Computed values

K₆AsBi [P6̄m2, hexagonal]
functional: HSE06
lattice parameter a: 6.013 angstrom
lattice parameter c: 10.64 angstrom
crystal density: 2.583 g/cm3
mean nearest-neighbour (NN) spacing: 3.449 angstrom
shortest bond length from Bi to its first coordination sphere: 3.472 angstrom
maximum distance from Bi to its first-shell neighbors: 3.956 angstrom

spinel ZnTi₂O₄
functional: r2SCAN
lattice parameter a: 8.460 angstrom
crystal density: 4.940 g/cm3
mean nearest-neighbour (NN) spacing: 1.981 angstrom
shortest bond length from O to its first coordination sphere: 1.956 angstrom
maximum distance from O to its first-shell neighbors: 2.046 angstrom